First-principles data

With HSEsol, we obtain for PbB2ZrS6 (space group R-3) a calculated VBM–CBM gap of 1.85 eV.
With hybrid DFT (HSE06), we obtain for Ca2BiSbO6 (space group R-3) (on the lattice of Ba2BiSbO6) a mean nearest-neighbour distance of 2.163 Å and an average of the 3 shortest interatomic distances from the Ca site of 2.444 Å.